Relaxed structures from a DFT study of an ordered monolayer of the phosphonic acid C6H7O3P (R-PO(OH)2 → RPO3H* + H*, R = phenyl, H* on a surface anion) on bare tetragonal SrTiO3(001), SrO-ended

They can include metastable forms, forms that only their symmetry keeps from distorting, and reference structures, such as a clean host or a free molecule. Many lattices were held, and may come from another functional. Learned potentials proposed many of the starting structures, and made any amorphous part.

A slab (12 C, 14 H, 48 O, 2 P, 18 Sr and 12 Ti atoms), relaxed in rev-vdW-DF2 with the first 30 atoms held:
106
Lattice="-5.5023 11.0046 0 -5.5023 -5.5023 0 0 0 36" pbc="T T F"
O -5.509 0.001 1
O -0.007 0.001 1
O -8.251 2.752 1
O -2.748 2.752 1
O -5.509 5.503 1
O -8.251 8.255 1
Sr -5.506 -2.748 1.193
Sr -8.254 0.002 1.193
Sr -2.751 0.002 1.193
Sr -5.506 2.754 1.193
Sr -8.254 5.505 1.193
Sr -5.506 8.256 1.193
O -4.192 -4.062 2.95
Ti -2.753 -2.749 2.918
Ti -5.504 0.002 2.918
Ti -0.002 0.002 2.918
O -4.192 1.441 2.95
Ti -8.255 2.753 2.918
Ti -2.753 2.753 2.918
Ti -5.504 5.505 2.918
O -4.192 6.943 2.95
O -6.817 -1.438 2.957
O -4.065 -1.311 2.951
O -6.943 1.313 2.957
O -1.441 1.313 2.957
O -6.817 4.064 2.957
O -9.568 4.192 2.951
O -4.065 4.192 2.951
O -6.943 6.816 2.957
O -6.817 9.567 2.957
O -5.573 -0.038 4.907
O -2.846 2.942 4.929
O -10.812 5.418 4.928
O -8.303 8.18 4.906
Sr -5.436 -2.681 4.955
Sr -2.823 -0.067 4.962
Sr -8.193 0.012 5.01
Sr -5.517 2.727 4.976
O -8.284 2.802 5.025
O -5.449 5.477 5.025
Sr -8.244 5.565 5.008
Sr -5.53 8.242 4.975
O -1.395 1.361 6.471
O -4.224 1.468 6.724
O -6.793 9.536 6.711
O -4.133 -1.377 6.794
Ti -0.048 0.069 6.812
Ti -2.687 2.711 6.814
O -6.946 1.304 6.941
Ti -8.235 2.783 6.93
Ti -5.475 5.524 6.932
O -6.956 6.813 6.936
Ti -2.725 -2.66 7.013
Ti -5.415 0.033 7.013
O -6.795 4.068 7.035
O -4.187 6.964 7.039
O -4.226 -4.102 7.11
O -6.857 -1.465 7.097
O -9.548 4.18 7.202
O -4.078 4.212 7.211
O -0.614 -0.005 8.721
O -2.735 2.149 8.722
O -2.722 -2.563 8.877
Sr -8.1 0 8.892
O -5.326 0.027 8.879
Sr -5.342 2.639 8.883
Sr -8.26 5.658 8.891
Sr -5.614 8.413 8.865
Sr -5.355 -2.593 8.983
O -7.93 2.508 9.117
O -5.76 5.837 9.109
H -5.533 -5.11 9.423
H -2.359 2.729 9.441
H -8.418 2.982 9.834
H -5.289 5.35 9.828
Sr -2.796 -0.042 9.931
O -4.597 -4.492 10.622
O -9.583 4.066 10.589
O -4.195 4.231 10.583
O -7.277 -1.86 10.66
O -3.537 1.901 11.392
P -3.154 3.379 11.373
P -10.375 5.157 11.375
O -0.858 -0.675 11.457
H -3.995 5.906 12.602
H -8.534 3.462 12.889
C -9.636 5.315 13.013
C -3.036 4.021 13.053
H -5.083 -3.785 13.412
C -3.505 5.303 13.371
C -8.765 4.334 13.505
H -2.099 2.226 13.811
C -9.919 6.443 13.799
C -2.439 3.237 14.052
C -3.372 5.8 14.669
C -8.18 4.48 14.765
H -3.749 6.798 14.909
H -7.489 3.718 15.135
C -9.336 6.586 15.057
C -2.3 3.739 15.346
C -8.466 5.605 15.542
H -4.049 -3.532 15.657
C -2.764 5.021 15.655
H -1.834 3.123 16.118
H -7.999 5.724 16.522
H -8.159 -0.092 16.67
